DFT results

Q: What does r2SCAN+rVV10 give for HgRb2Te2 [Ibam]?
A: The net spin moment is 0.00 μ_B/atom.